When a Ga dangling bond (backed by three N) with added O near the interface of SiO2 on the polar faces of GaN (in the GaN, 0.6 Å away from interface 1 with SiO2, gallium face (0001)) is calculated with HISS (remark: one site in one model; the site was built around H, so may be tight; a lower structure may be missing; the passivant also bonds to other atoms; a nearby site is lower; a lower state of another sort isn't counted; not checked against measurements), the energy required to remove the O atom to a free neutral atom at fixed defect charge +1 is 2.01 eV and the oxygen binding energy referenced to the free atom (Fermi energy at the GaN valence-band maximum, positive if favourable) is 2.01 eV.
When a Si dangling bond (backed by three Si, a model of the Pb1 centre) with added O near the interface of SiO2 on Si(001) (0.7 Å into the Si from interface 2) is calculated with HISS (remark: one site in one model; the site was built around H, so may be tight; a lower structure may be missing; the passivant also bonds to other atoms; the defect moves or rebonds away from this site; a nearby site is lower; not checked against measurements), the energy required to remove the O atom to a free neutral atom at fixed defect charge 0 is 5.71 eV, the binding energy Eb with respect to a free O atom (EF at Si mid-gap, Eb > 0 if bound) is 5.71 eV and the energy required to remove O as a free atom with EF at the bottom of the Si conduction band is 5.58 eV.